Li₂CuAs (lithium copper arsenide) [#63]
functional: r2SCAN+rVV10
crystal density: 4.07 g/cm^3
signed distance to the hull of all other phases (positive above): 24 meV atom⁻¹
cohesion energy: 3.16 eV per atom
N(EF): 0.01 per eV per atom

Li4WO5 [Cc]
functional: r2SCAN+U, harmonic
lowest ω_opt(Γ) (r2SCAN+U, < 0 if imaginary): 78 cm-1
ω_max(Γ) (r2SCAN+U, no LO-TO splitting): 845 cm-1
lowest vibrational frequency among modes that double the unit cell (r2SCAN with Hubbard U, negative for an unstable mode): 48 cm-1
lowest phonon frequency ω_min in r2SCAN+U (negative if imaginary, otherwise set to 0): 0 cm-1
maximum phonon frequency ω_max calculated with r²SCAN+U: 861 cm-1
average phonon frequency (r2SCAN+U): 396 cm-1

La₂CoFeO₆ (lanthanum cobalt iron oxide) [#12]
functional: r2SCAN+U
crystal density: 6.84 g/cm^3

Li-Mg-In compound Li₂Mg₂In [#166]
functional: r2SCAN
spectral width of the hyperbolic region: 0.00 eV
C* value in CIELAB colour space: 7
CIE 1976 lightness (L*): 86
color coordinate a*: 1
CIELAB yellow-blue coordinate b*: -7
smallest principal plasma frequency ħω_p: 5.94 eV

ordered Hf₀.₅Ti₀.₅N [#141]
functional: r2SCAN
magnetic moment per atom: 0.00 μ_B/atom

Tc-Rh-Ga compound TcRhGa₂ [#225]
functional: r2SCAN
crystal density: 10.27 g/cm^3
signed distance to the hull of all other phases (positive above): 144 meV atom⁻¹
cohesion energy: 4.70 eV per atom
N(EF): 0.90 per eV per atom

BeTiO3 [Pmc21]
functional: r2SCAN
low-frequency dielectric constant: 11.3

Rb₂MgGeBr₆ [#164]
functional: r2SCAN+rVV10
E_form: -1.49 eV per atom